Simulation summary

Within r2SCAN+rVV10, Al<sub>3</sub>SbI<sub>6</sub> (Cm) is found to have a magnetization M of 0.00 μ_B/atom.